First-principles data

1. SrAgAuAl$_3$ [P6$_3$/mmc]: r²SCAN+SOC (remark: doubtful: it includes the strain energy of another functional's geometry) energy of mixing from SrAg2Al3 and SrAu2Al3 in the P6/mmm structure -0.363 meV/atom